{"formula": "tetradymite-type Sb2Te2Se", "sg": "R-3m", "xc": "the study of doping limits (r2SCAN+rVV10, against HSE06's band edges)", "n-type doping limit (E_CBM − EF) [eV]": 0.03, "E_pin(p-type) − E_VBM [eV]": -0.55, "lower of the two doping limits, each measured into the gap from its band edge [eV]": -0.55}